Calculated properties

La2ZnIrO6 [R-3, rhombohedral] / r2SCAN shifted to the HSE06 gap / coefficient of direct absorption for 589 nm light 15 per μm
C12H14N2S6 [P-1, triclinic] / r2SCAN+rVV10 shifted to the HSE06 gap / coefficient of direct absorption for 589 nm light 39 per μm / ideal solar cell efficiency for a 0.5 μm thick absorber with direct absorption only 26.2 %
PbTe [P63/mmc, hexagonal] / r2SCAN+rVV10 shifted to the HSE06 gap / coefficient of direct absorption for 589 nm light 34 per μm
SrMnHfN3 [P21/m, monoclinic] / r2SCAN shifted to the HSE06 gap / coefficient of direct absorption for 589 nm light 5.3 per μm